Simulation summary

## gaseous TaCl, name: tantalum monochloride
ωB97M-V//ωB97X-D3(BJ) results
Ta 5d component of the MO hosting the attached electron after geometry relaxation of the anion: 91 %
Cl 3p component of the MO hosting the attached electron after geometry relaxation of the anion: 4 %
fraction of the relaxed anion's excess-electron orbital outside the occupied free-atom shells: 5 %
RMS radius of the excess-electron orbital in the relaxed anion: 1.5 Å